Crystal, Space group, Functional, Shortest Ge–neighbor distance in the first coordination shell [Å], Distance from germanium to the furthest atom in its first coordination sphere [Å]
GeSi5N8, Pm, GGA-PBEsol, 1.801, 1.835
Zn2SnGeN4, "Pc, no. 7", GGA-PBEsol, 1.863, 1.902